aluminum antimonide (F-43m), boron in an interstitial position (B_i) | DFT-HSE06 | distance from the B atom to its nearest neighbour, Al (charge -1): 2.10 Å